CsKBe2Br6 [Cm]; DFT-HSE06; highest Gamma-point phonon wavenumber of the calculated cell: 545.8 cm-1; CsBeBr3–KBeBr3 mixing energy (Cmc21 endmembers as reference): 2.253 meV/atom
Zr3N4 [R-3m], (0001) biaxial strain, ε = +0.8%; DFT-HSE06; calculated lowest direct band-gap energy E_dir: 2.017 eV [experimental value: unstrained Zr3N4 (cubic (c-Zr3N4), I-43d): band gap 1.6 eV]
In2Al4P5Bi [P3m1]; PBEsol+D3(BJ); density of states N(E) averaged over approximately EF ± 0.4 eV: 0.069 states/eV per atom
K2TeI6 [Fm-3m]; PET-MAD-S 1.6 (machine-learned potential); wavenumber of the lowest-lying optical phonon at the Brillouin zone centre (negative if imaginary): -36.35 cm-1
Ag3CuIn2 [Pm], shear strain of +2.25% between the [001] and [010] directions; DFT-HSE06; calculated energy band gap: 0.00 eV
TiZrSe4 [P-3m1]; rev-vdW-DF2; calculated energy band gap: 0.00 eV
CdHgTe2 [R3m]; DFT-HSE06; calculated energy band gap: 0.55 eV
4Hb-TaS2; r2SCAN+D3(BJ); unit-cell edge length a: 3.342 angstrom; lattice parameter c: 23.76 angstrom; D_calc: 7.085 g/cm³; avg. NN distance rNN: 2.464 angstrom; minimum first-shell distance around S: 2.459 angstrom; largest S–ligand distance in the first coordination shell: 2.469 angstrom [experimental value: a = 3.332, c = 23.62 Å (4Hb); TaS2 (phase not stated): density 6.86 g/cm³]